Calculated properties

With HSE06-D3(BJ)//r²SCAN+rVV10, we obtain for the etch step (*Si)3SiH + Br(g) → (*Si)3Si• + HBr(g) (Br• taking H) on H/Si(111) at a coverage of one H on every top-layer Si atom (supercell cross-section 1.15 nm²) (remark: not checked against measurements; the product is barely a minimum) an E_des of the gaseous product of 0.31 eV.
With rev-vdW-DF2//r²SCAN+rVV10, we obtain for the etch step (*O)2Si(OH)2 + H2O(g) + H2O(g) → (*O)Si(OH)3 + *OH + H2O(g) (H2O breaking the Si-O back bond, with a second H2O as the proton's relay; once the site has reacted with 1 H2O) on α-cristobalite SiO2(101) with 4.9 NH2 per 100 Å² (supercell cross-section 1.63 nm²) (remark: not checked against measurements; a better way to the gas may need less; the surface is metastable, as it has a lower form) an E_des of the gaseous product of 0.72 eV.